First-principles data

RhPt2 (Immm, no. 71) / DFT-r2SCAN / theoretical band gap: 0.00 eV